Computed values

* monoclinic YMoO$_{4}$ (yttrium molybdenum oxide) [C2/c], (11$\bar{1}$) slab, terminated by half a plane of O, with Mo beneath: r2SCAN+U surface relaxation Δz of the outer O atoms (relative to the slab center, outward positive) 0.62 Å
* (10$\bar{1}$0) hexagonal intermetallic LaAu$_{2}$ surface [P6/mmm], Au-terminated, with La beneath: r2SCAN meta-GGA surface relaxation Δz of the outer Au atoms (relative to the slab center, outward positive) -0.03 Å
* (130) orthorhombic In$_{2}$Te$_{2}$S surface [Imm2], In-terminated, with Te beneath: r2SCAN+rVV10 surface relaxation Δz of the outer In atoms (relative to the slab center, outward positive) -1.98 Å
* (010) orthorhombic Sr$_{2}$GaAsSe$_{5}$ surface [Cmc2$_{1}$], AsSe-terminated, with Se beneath: r2SCAN+rVV10 surface relaxation Δz of the outer As atoms (relative to the slab center, outward positive) -0.37 Å, surface relaxation Δz of the outer Se atoms (relative to the slab center, outward positive) -0.09 Å
* triclinic NaMo$_{6}$Cl$_{13}$ (sodium molybdenum chloride) [P$\bar{1}$], (100) slab, Na-terminated, with Cl beneath: r2SCAN+U+rVV10 surface relaxation Δz of the outer Na atoms (relative to the slab center, outward positive) -0.69 Å
* MgB7 [Imma], (110) surface, ending in half a plane of Mg over 2 B: r2SCAN meta-GGA surface relaxation Δz of the outer Mg atoms (relative to the slab center, outward positive) 0.23 Å
* Ca5Pd2In [I4/mcm], (101) surface, ending in half a plane of Ca over Ca and Pd: r2SCAN meta-GGA surface relaxation Δz of the outer Ca atoms (relative to the slab center, outward positive) -0.09 Å
* orthorhombic MgAlF$_{5}$ (magnesium aluminum fluoride) [Immm], (010) slab, F-terminated, with MgAlF$_{3}$ beneath: r2SCAN meta-GGA surface relaxation Δz of the outer F atoms (relative to the slab center, outward positive) 0.07 Å
* tetragonal CdZnSe$_{2}$ (cadmium zinc selenide) [I$\bar{4}$2d], (101) slab, terminated by half a plane of Se, with Zn beneath: r2SCAN+rVV10 surface relaxation Δz of the outer Se atoms (relative to the slab center, outward positive) 0.17 Å
* (010) monoclinic AgInSeS surface [Cc], Ag-terminated, with InSeS beneath: r2SCAN+rVV10 surface relaxation Δz of the outer Ag atoms (relative to the slab center, outward positive) -0.81 Å
* hexagonal SrNiO3 [P63/mmc], (11-20) surface, ending in O over SrNiO: r2SCAN+U surface relaxation Δz of the outer O atoms (relative to the slab center, outward positive) -0.12 Å
* monoclinic BaCrN$_{3}$ (barium chromium nitride) [P2$_{1}$/m], (001) slab, N-terminated, with N and Ba beneath: r2SCAN meta-GGA surface relaxation Δz of the outer N atoms (relative to the slab center, outward positive) 0.00 Å